First-principles data

Q: What does LDA give for tetragonal TiGaAs (P4/nmm, no. 129)?
A: The formation energy is -0.58 eV per atom.